{"formula": "Sc28InAs24Te8", "sg": "P-3m1", "case": "no spin", "xc": "r2SCAN+rVV10", "volume [Å³ per atom]": 22.3}